## ordered In0.8Ga0.2Te [R-3m], point defect Br_Te (site 2 of 3), x_Br = 6.67%
DFT-PBE results
a: 4.411 angstrom
cell parameter along the c axis: 53.74 angstrom
⟨d⟩ from the doped site to its 6 NNs: 3.242 angstrom
relative change in volume per atom: 0.671 %